DFT results

Rh(cod)Cp adsorbed on Rh(211) precovered with 7.9 NH per nm², 1.78 nm² cell, cod: 1,5-cyclooctadiene
functional: rev-vdW-DF2
net Bader charge on the adsorbate: -0.06 e
work function change on adsorption: -0.08 eV
highest harmonic wavenumber of the adsorbate: 3150 cm-1